[DFT-HSE06] TlSbP2S6 (P21), point defect In_Tl, 1/4 substitution: lattice constant a = 6.694 Å, lattice constant b = 8.032 Å, lattice constant c = 9.800 Å, mean distance from the doped site to its 12 nearest neighbours = 3.564 Å, change in volume per atom = -0.461 %